{"formula": "MgZn5S6", "sg": "C222, orthorhombic", "case": "-3% axial strain in the [001] direction", "xc": "mTASK", "strong-absorption edge at α = 10 × 10⁴ cm⁻¹ [eV]": 5.461, "reflectivity R(λ = 589 nm) [%]": 12.80, "n(589 nm)": 2.114, "extinction coefficient at 589 nm": 0.000, "n(193 nm)": 2.759, "extinction coefficient at 193 nm": 0.752}
{"formula": "GaBr2", "sg": "C2/m, monoclinic", "case": "under 6 GPa pressure", "xc": "SOGGA11", "strong-absorption edge at α = 10 × 10⁴ cm⁻¹ [eV]": 3.378, "reflectivity R(λ = 589 nm) [%]": 17.17, "n(589 nm)": 2.415, "extinction coefficient at 589 nm": 0.000, "n(193 nm)": 2.137, "extinction coefficient at 193 nm": 1.236}
{"formula": "Bi3GaS3Te3", "sg": "Pm", "case": "-1.2% biaxial strain in the (001) plane", "xc": "evGW0@r2SCAN", "strong-absorption edge at α = 10 × 10⁴ cm⁻¹ [eV]": 2.070, "reflectivity R(λ = 589 nm) [%]": 44.18, "n(589 nm)": 4.902, "extinction coefficient at 589 nm": 0.543, "n(193 nm)": 0.922, "extinction coefficient at 193 nm": 1.855}
{"formula": "Mg2HgCdTe4", "sg": "P3m1, trigonal", "case": "at the lattice parameters of Mg2HgZnTe4", "xc": "HSE", "strong-absorption edge at α = 10 × 10⁴ cm⁻¹ [eV]": 3.165, "reflectivity R(λ = 589 nm) [%]": 21.48, "n(589 nm)": 2.700, "extinction coefficient at 589 nm": 0.254, "n(193 nm)": 2.091, "extinction coefficient at 193 nm": 2.261}
{"formula": "Cu2HgSiS4", "sg": "I-42m, tetragonal", "xc": "DD-r2SCANH", "strong-absorption edge at α = 10 × 10⁴ cm⁻¹ [eV]": 2.466, "reflectivity R(λ = 589 nm) [%]": 25.27, "n(589 nm)": 2.987, "extinction coefficient at 589 nm": 0.303, "n(193 nm)": 2.355, "extinction coefficient at 193 nm": 1.420}
{"formula": "Tl2RbAsF6", "sg": "Fm-3m, cubic", "xc": "r²SCAN", "strong-absorption edge at α = 10 × 10⁴ cm⁻¹ [eV]": 5.570, "reflectivity R(λ = 589 nm) [%]": 8.351, "n(589 nm)": 1.813, "extinction coefficient at 589 nm": 0.000, "n(193 nm)": 1.921, "extinction coefficient at 193 nm": 1.122}
{"formula": "ZrSeTe", "sg": "I2_12_12_1, orthorhombic", "xc": "TPSS", "strong-absorption edge at α = 10 × 10⁴ cm⁻¹ [eV]": 1.784, "reflectivity R(λ = 589 nm) [%]": 33.70, "n(589 nm)": 3.593, "extinction coefficient at 589 nm": 0.762, "n(193 nm)": 1.389, "extinction coefficient at 193 nm": 1.171}
{"formula": "wurtzite GaAs", "sg": "P6_3mc, hexagonal", "xc": "LDA", "strong-absorption edge at α = 10 × 10⁴ cm⁻¹ [eV]": 2.018, "reflectivity R(λ = 589 nm) [%]": 40.40, "n(589 nm)": 4.408, "extinction coefficient at 589 nm": 0.580, "n(193 nm)": 1.034, "extinction coefficient at 193 nm": 2.667, "measured": "GaAs (F-43m): refractive index = 3.43 (single crystal, infrared)"}
{"formula": "SiGe", "sg": "P-4m2", "case": "+1.5% biaxial strain in the (100) plane, other dimensions held", "xc": "HSE", "strong-absorption edge at α = 10 × 10⁴ cm⁻¹ [eV]": 2.613, "reflectivity R(λ = 589 nm) [%]": 35.27, "n(589 nm)": 3.924, "extinction coefficient at 589 nm": 0.042, "n(193 nm)": 1.104, "extinction coefficient at 193 nm": 2.883}
{"formula": "Ag3PO4", "sg": "P-43n", "case": "-1.6% uniaxial strain along [001]", "xc": "GGA-PBEsol", "strong-absorption edge at α = 10 × 10⁴ cm⁻¹ [eV]": 3.559, "reflectivity R(λ = 589 nm) [%]": 15.51, "n(589 nm)": 2.281, "extinction coefficient at 589 nm": 0.186, "n(193 nm)": 1.831, "extinction coefficient at 193 nm": 0.980, "measured": "unstrained Ag3PO4 (cubic H2_1, P-43n): refractive index = 1.975 (at 589 nm)"}
{"formula": "BaCaNH", "sg": "P63mc", "xc": "HLE17", "strong-absorption edge at α = 10 × 10⁴ cm⁻¹ [eV]": 2.661, "reflectivity R(λ = 589 nm) [%]": 20.18, "n(589 nm)": 2.631, "extinction coefficient at 589 nm": 0.000, "n(193 nm)": 1.684, "extinction coefficient at 193 nm": 1.312}
{"formula": "Mg2SiO4", "sg": "C2/m, monoclinic", "xc": "GGA-PBEsol", "strong-absorption edge at α = 10 × 10⁴ cm⁻¹ [eV]": 5.693, "reflectivity R(λ = 589 nm) [%]": 8.844, "n(589 nm)": 1.847, "extinction coefficient at 589 nm": 0.000, "n(193 nm)": 2.113, "extinction coefficient at 193 nm": 0.226, "measured": "Mg2SiO4 (olivine): refractive index = 1.651 (at 589 nm, mean index)"}
{"formula": "MgCdAgInS4", "sg": "Cm", "case": "+1.8% shear strain between [001] and [010]", "xc": "GGA-PBEsol", "strong-absorption edge at α = 10 × 10⁴ cm⁻¹ [eV]": 2.819, "reflectivity R(λ = 589 nm) [%]": 21.11, "n(589 nm)": 2.669, "extinction coefficient at 589 nm": 0.264, "n(193 nm)": 2.313, "extinction coefficient at 193 nm": 1.646}
{"formula": "Cd5Pb3S7Te", "sg": "Cm, monoclinic", "xc": "r²SCAN", "strong-absorption edge at α = 10 × 10⁴ cm⁻¹ [eV]": 2.519, "reflectivity R(λ = 589 nm) [%]": 26.55, "n(589 nm)": 3.126, "extinction coefficient at 589 nm": 0.041, "n(193 nm)": 1.685, "extinction coefficient at 193 nm": 1.772}
{"formula": "BeK2F4", "sg": "I-42m", "xc": "HSE", "strong-absorption edge at α = 10 × 10⁴ cm⁻¹ [eV]": 9.695, "reflectivity R(λ = 589 nm) [%]": 1.889, "n(589 nm)": 1.319, "extinction coefficient at 589 nm": 0.000, "n(193 nm)": 1.363, "extinction coefficient at 193 nm": 0.000}
{"formula": "W3MoO12", "sg": "I4mm", "case": "+2.4% uniaxial strain along [100], other dimensions held", "xc": "GGA-PBEsol", "strong-absorption edge at α = 10 × 10⁴ cm⁻¹ [eV]": 1.845, "reflectivity R(λ = 589 nm) [%]": 22.46, "n(589 nm)": 2.692, "n(193 nm)": 1.484, "extinction coefficient at 193 nm": 0.766}
{"formula": "MgCd3SeTe3", "sg": "P3m1", "case": "-3.6% biaxial strain in the (0001) plane, other dimensions held", "xc": "r²SCAN", "strong-absorption edge at α = 10 × 10⁴ cm⁻¹ [eV]": 3.017, "reflectivity R(λ = 589 nm) [%]": 22.60, "n(589 nm)": 2.808, "extinction coefficient at 589 nm": 0.111, "n(193 nm)": 1.803, "extinction coefficient at 193 nm": 2.157}
{"formula": "tetragonal BaTiO3", "xc": "AK13", "strong-absorption edge at α = 10 × 10⁴ cm⁻¹ [eV]": 3.131, "reflectivity R(λ = 589 nm) [%]": 18.82, "n(589 nm)": 2.533, "extinction coefficient at 589 nm": 0.000, "n(193 nm)": 1.972, "extinction coefficient at 193 nm": 1.108, "measured": "refractive index = 2.4 (average)"}
{"formula": "BeMnS2", "sg": "I-42d, tetragonal", "case": "under 4.5 GPa pressure", "xc": "LAK", "strong-absorption edge at α = 10 × 10⁴ cm⁻¹ [eV]": 3.357, "reflectivity R(λ = 589 nm) [%]": 17.94, "n(589 nm)": 2.470, "extinction coefficient at 589 nm": 0.000, "n(193 nm)": 2.460, "extinction coefficient at 193 nm": 1.249}
{"formula": "tetragonal AgGaS2", "xc": "TASK", "strong-absorption edge at α = 10 × 10⁴ cm⁻¹ [eV]": 3.565, "reflectivity R(λ = 589 nm) [%]": 17.42, "n(589 nm)": 2.433, "extinction coefficient at 589 nm": 0.000, "n(193 nm)": 2.431, "extinction coefficient at 193 nm": 1.262, "measured": "refractive index = 2.32 (chalcopyrite)"}
{"formula": "ordered Cd0.5Zn0.5Te", "sg": "P-4m2, tetragonal", "case": "+2% axial strain in the [110] direction", "xc": "HSEsol", "strong-absorption edge at α = 10 × 10⁴ cm⁻¹ [eV]": 2.771, "reflectivity R(λ = 589 nm) [%]": 25.63, "n(589 nm)": 3.042, "extinction coefficient at 589 nm": 0.161, "n(193 nm)": 1.931, "extinction coefficient at 193 nm": 2.340}
{"formula": "ZnN6", "sg": "C2, monoclinic", "xc": "HSE", "strong-absorption edge at α = 10 × 10⁴ cm⁻¹ [eV]": 5.207, "reflectivity R(λ = 589 nm) [%]": 9.800, "n(589 nm)": 1.911, "extinction coefficient at 589 nm": 0.000, "n(193 nm)": 2.913, "extinction coefficient at 193 nm": 1.435}
{"formula": "Ag2Bi2ZrO4Se2", "sg": "I4/mmm, tetragonal", "xc": "HSE", "strong-absorption edge at α = 10 × 10⁴ cm⁻¹ [eV]": 2.237, "reflectivity R(λ = 589 nm) [%]": 33.47, "n(589 nm)": 3.735, "n(193 nm)": 1.802, "extinction coefficient at 193 nm": 1.960}
{"formula": "MoO3-II", "case": "ε_biax = -1.5% in the (001) plane", "xc": "M06", "strong-absorption edge at α = 10 × 10⁴ cm⁻¹ [eV]": 5.041, "reflectivity R(λ = 589 nm) [%]": 15.57, "n(589 nm)": 2.304, "extinction coefficient at 589 nm": 0.000, "n(193 nm)": 3.095, "extinction coefficient at 193 nm": 1.334, "measured": "unstrained MoO3 (Pnma): refractive index = 2.3"}
{"formula": "NaCaSb", "sg": "F-43m", "xc": "r2SCAN50", "strong-absorption edge at α = 10 × 10⁴ cm⁻¹ [eV]": 4.648, "reflectivity R(λ = 589 nm) [%]": 14.54, "n(589 nm)": 2.233, "extinction coefficient at 589 nm": 0.000, "n(193 nm)": 2.671, "extinction coefficient at 193 nm": 3.537}
{"formula": "cubic KCdF3", "sg": "Pm-3m, cubic", "case": "at the lattice parameters of RbCdF3", "xc": "MS-B86bl", "strong-absorption edge at α = 10 × 10⁴ cm⁻¹ [eV]": 5.371, "reflectivity R(λ = 589 nm) [%]": 3.741, "n(589 nm)": 1.480, "extinction coefficient at 589 nm": 0.000, "n(193 nm)": 1.667, "extinction coefficient at 193 nm": 0.450, "measured": "unstrained KCdF3 (Pnma): refractive index = 1.46 (at 589 nm)"}
{"formula": "KAuSe2O8", "sg": "P-1, triclinic", "xc": "r²SCAN", "strong-absorption edge at α = 10 × 10⁴ cm⁻¹ [eV]": 2.962, "reflectivity R(λ = 589 nm) [%]": 11.53, "n(589 nm)": 2.028, "extinction coefficient at 589 nm": 0.000, "n(193 nm)": 1.438, "extinction coefficient at 193 nm": 0.329}
{"formula": "SrPbPBr", "sg": "Pmm2", "xc": "HISS", "strong-absorption edge at α = 10 × 10⁴ cm⁻¹ [eV]": 2.273, "reflectivity R(λ = 589 nm) [%]": 25.20, "n(589 nm)": 3.011, "extinction coefficient at 589 nm": 0.115, "n(193 nm)": 1.219, "extinction coefficient at 193 nm": 1.244}
{"formula": "Hg2BiSbO6", "sg": "R-3, rhombohedral", "xc": "GW (G0W0 from r2SCAN)", "strong-absorption edge at α = 10 × 10⁴ cm⁻¹ [eV]": 3.048, "reflectivity R(λ = 589 nm) [%]": 18.12, "n(589 nm)": 2.482, "extinction coefficient at 589 nm": 0.000, "n(193 nm)": 2.045, "extinction coefficient at 193 nm": 1.044}
{"formula": "cubic perovskite SrTiO3", "case": "[001]–[110] shear strain: +1.5%", "xc": "HSE", "strong-absorption edge at α = 10 × 10⁴ cm⁻¹ [eV]": 4.139, "reflectivity R(λ = 589 nm) [%]": 14.43, "n(589 nm)": 2.225, "extinction coefficient at 589 nm": 0.000, "n(193 nm)": 2.164, "extinction coefficient at 193 nm": 1.531, "measured": "unstrained SrTiO3 (Pm-3m): refractive index = 2.409 (single crystal, at 589 nm)"}
{"formula": "brookite (TiO2)", "xc": "r²SCAN", "strong-absorption edge at α = 10 × 10⁴ cm⁻¹ [eV]": 3.343, "reflectivity R(λ = 589 nm) [%]": 21.48, "n(589 nm)": 2.728, "extinction coefficient at 589 nm": 0.000, "n(193 nm)": 2.056, "extinction coefficient at 193 nm": 1.036, "measured": "refractive index = 2.7 (brookite)"}
{"formula": "SrCa3Po4", "sg": "Pm-3m", "case": "+1.5% biaxial strain in the (110) plane, other dimensions held", "xc": "GGA-PBEsol", "strong-absorption edge at α = 10 × 10⁴ cm⁻¹ [eV]": 2.318, "reflectivity R(λ = 589 nm) [%]": 32.04, "n(589 nm)": 3.585, "extinction coefficient at 589 nm": 0.279, "n(193 nm)": 1.021, "extinction coefficient at 193 nm": 2.071}